DFT results

pyrite-type ruthenium(IV) oxide by optB86b-vdW → spin magnetic moment of Ru 0.00 Bohr magnetons
B2 RuGa by HSE06 → spin magnetic moment of Ru 0.00 Bohr magnetons
9R-barium ruthenate (R3̄m) by r2SCAN → spin magnetic moment of Ru 0.87 Bohr magnetons